We ran DFT-r2SCAN on CuLaGe3 (Cmmm) and found that its product of resistivity and electron mean free path along the least favourable axis is 44.8 ×10⁻¹⁶ Ω m². When MgLa3O (Pmmm) is calculated with r²SCAN+rVV10, the spectral reflectance R(λ) at 450 nm is 55 %, the spectral reflectance R(λ) at 550 nm is 63 %, the spectral reflectance R(λ) at 633 nm is 64 % and the spectral reflectance R(λ) at 650 nm is 64 %. When ordered In0.25Ga1.75O3 (P-1) is calculated with DFT-r2SCAN, the avg. Bader charge (In) is 2.00 e, the avg. Bader charge (Ga) is 1.98 e and the avg. Bader charge (O) is -1.32 e. When Sc2Te (I4/mmm) is calculated with DFT-r2SCAN, the DOS at EF with SOC is 0.54 per eV per atom. We ran DFT-r2SCAN on Rh3TmB2 (P6/mmm) (remark: metallic, and in good metals electrons carry most of the heat) and found that its K/G is 2.00, its speed of sound (longitudinal) is 5.99 km s⁻¹, its transverse elastic wave velocity vt is 3.28 km s⁻¹, its average elastic wave velocity vm is 3.66 km s⁻¹, its Debye temperature (ΘD) is 465 K and its amorphous limit of the lattice thermal conductivity is 1.3 W/m·K. We ran DFT-r2SCAN on NaTcO5P (C2/c) and found that its E_hull is 0.0 meV atom⁻¹, its cohesive energy of the solid is 5.26 eV per atom and its ρ is 4.17 g/cc. When ordered Hg0.5Zn0.5S (Pnma) is calculated with DFT-HSE06, the calculated VBM–CBM gap is 1.8 eV. We ran DFT-r2SCAN on Sn2Rh3Nb (Imma) and found that its mean atoms-in-molecules (AIM) basin volume for Nb is 14.0 Å3, its mean atoms-in-molecules (AIM) basin volume for Rh is 17.6 Å3 and its mean atoms-in-molecules (AIM) basin volume for Sn is 15.9 Å3. We ran DFT-r2SCAN on Al6Ag6Y (Immm) and found that its small-sphere absorption in water over the 400–700 nm range is 13 μm²/μm³ and its small-sphere absorption in water over the 700–1350 nm range is 3.9 μm²/μm³. We ran DFT-r2SCAN on TbGa3 (P63/mmc) and found that its interband ε2 at 3 eV is 19 and its interband ε2 at 5 eV is 8.8. As measured, BeSe (F-43m) has a bulk modulus of 92.2 GPa. We ran DFT-r2SCAN on BeSe (P63/mmc) and found that its slope of Eg versus pressure is -9.0 meV/GPa, its calculated band-gap deformation potential dE_g/d ln V is 0.83 eV, its calculated volume deformation potential of the minimum direct band gap is -1.70 eV and its bulk modulus −V(∂P/∂V) is 92.5 GPa. We ran DFT-r2SCAN on CoRh2Se4 (C2/m) and found that its elastic stiffness constant C44 is 69.0 GPa, its elastic stiffness constant C55 is 48.9 GPa, its elastic stiffness constant C66 is 26.2 GPa, its elastic stiffness constant C15 is -17.4 GPa, its elastic stiffness constant C25 is 7.3 GPa and its elastic stiffness constant C35 is -5.3 GPa. When LaSc2Pd (P4/mmm) is calculated with DFT-r2SCAN, the small-sphere absorption in water over the 400–700 nm range is 19 μm²/μm³ and the small-sphere absorption in water over the 700–1350 nm range is 4.7 μm²/μm³. We ran r²SCAN+rVV10 on Sr3Tm2UP6 (C2/m) and found that its hole effective mass at 13° from the a* axis is 0.81 m₀, its effective mass of holes at 13° to the c-axis is 1.8 m₀ and its mh* (∥ b) is 2.5 m₀. When Al2InSc3 (P4/mmm) is calculated with DFT-r2SCAN, the bare conduction-electron plasma energy Ep is 3.32 eV, the lowest principal unscreened plasma frequency is 2.09 eV, the lowest plasmon energy is 13.78 eV, the αs (opaque sample) is 45 %, the visible transmittance T_vis at a film thickness of 10 nm is 28 % and the hyperbolic window width is 0.00 eV. When VSc2O5 (C2) is calculated with DFT-HSE06, the maximum magnitude of the atomic-sphere moment μ(V) is 1.49 Bohr magnetons.